rhombohedral ordered Rb0.5Na2.5As (R-3m) | r2SCAN+rVV10 | ρ: 2.62 g/cm3 | E_compound − E_competing phases: 15 meV/atom | cohesive energy: 2.09 eV/atom
InAlCl4 (P21/c) | G0W0 with the Bethe-Salpeter equation (from r2SCAN) | calculated optical gap E_opt from G_0W_0 plus the Bethe-Salpeter equation: 5.69 eV | lowest direct excitonic transition energy from G₀W₀ and the Bethe–Salpeter equation: 5.73 eV | calculated exciton binding energy included in the optical gap: 0.79 eV